First-principles data

According to DFT (r2SCAN), Al2Y5O2 in Imma has a K_0 of 74 GPa. According to r²SCANh, orthorhombic TiTb2O5 has an ε_inf of 3.98, a frequency of the softest optical mode at the Brillouin-zone center of 75 cm^-1 and a highest zone-centre phonon wavenumber with the longitudinal-optical (LO) correction of 898 cm^-1.